Formula & Space group & Case & Method & Calculated width of the largest electronic gap close to EF [eV] & Calculated electronic gap between occupied and empty levels [eV] \\
\hline
monoclinic TlIn4I5 & C2/m, #12 & neutral indium monovacancy (site 2 of 2), 30-atom simulation cell & HSE06 hybrid DFT & 1.576 & 0.000 \\